Calculated properties

r2SCAN shifted to the HSE06 gap + SOC predicts that Rb₂UO₂S₂ (space group C2/m) has an index of refraction at 589 nm along a principal axis tilted 18° from a of 1.94, a refractive index (589 nm, 12° from c) of 2.16 and a n (E ∥ b, λ = 589 nm) of 2.50. r2SCAN+U shifted to the HSE06 gap predicts that MnScO₃ (space group P2₁/c) has a refractive index (589 nm, 59° from c) of 2.24, a n (E ∥ b, λ = 589 nm) of 2.45 and an index of refraction at 589 nm along a principal axis tilted 29° from a of 2.50. r2SCAN+rVV10 shifted to the HSE06 gap predicts that C₄H₅O₂N₃ (space group P2₁) has an index of refraction at 589 nm along a principal axis tilted 28° from a of 1.69, a n (E ∥ b, λ = 589 nm) of 1.76 and a refractive index (589 nm, 27° from c) of 1.94. r2SCAN shifted to the HSE06 gap gives GdYO₃ (space group Pnma) an index of refraction for a-polarized light (589 nm) of 2.01, a n (E ∥ b, λ = 589 nm) of 1.96 and a n_c(589 nm) of 2.02. r2SCAN+rVV10 shifted to the HSE06 gap predicts that K₂MgCdAs₂ (space group P4̄m2) has an ordinary-ray index of refraction at a wavelength of 589 nm of 3.12 and a n_c(589 nm) of 3.09. r2SCAN+rVV10 shifted to the HSE06 gap predicts that C16H13ClO3 (space group P-1) has an index of refraction at 589 nm along a principal axis tilted 39° from a of 1.64, an index of refraction at 26° to the b-axis for a wavelength of 589 nm of 1.89 and an index of refraction at 589 nm along a principal axis tilted 56° from a of 2.00. r2SCAN shifted to the HSE06 gap predicts that Li₃TmSc₂Se₆ (space group C2/m) has a n(589 nm, E ⊥ ab) of 2.62, a n (E ∥ b, λ = 589 nm) of 2.86 and an index of refraction for a-polarized light (589 nm) of 2.86. r2SCAN+U shifted to the HSE06 gap gives Li₃CuNi₂O₆ (space group C2/m) an index of refraction at 589 nm along a principal axis tilted 27° from a of 2.57, a refractive index (589 nm, 40° from c) of 2.93 and a n (E ∥ b, λ = 589 nm) of 2.98. r2SCAN+rVV10 shifted to the HSE06 gap predicts that K₃Os(SO₂)(CN)₄·H₂O (space group P1̄) has an index of refraction at 15° to the b-axis for a wavelength of 589 nm of 1.81, a refractive index (589 nm, 19° from c) of 1.87 and an index of refraction at 589 nm along a principal axis tilted 44° from a of 1.93. r2SCAN+rVV10 shifted to the HSE06 gap gives TlErS₂ (space group R3̄m) an ordinary-ray index of refraction at a wavelength of 589 nm of 2.74 and a n_c(589 nm) of 2.86. r2SCAN shifted to the HSE06 gap + SOC gives Bi₇Ta₃O₁₈ (space group C2/m) an index of refraction at 589 nm along a principal axis tilted 24° from a of 2.44, a n (E ∥ b, λ = 589 nm) of 2.49 and a refractive index (589 nm, 28° from c) of 2.51. r2SCAN shifted to the HSE06 gap gives AgMg(SeO3)2 (space group C2/m) an index of refraction at 589 nm along a principal axis tilted 5° from a of 1.89, a refractive index (589 nm, nearly ⊥ ab plane) of 2.57 and a n (E ∥ b, λ = 589 nm) of 4.40.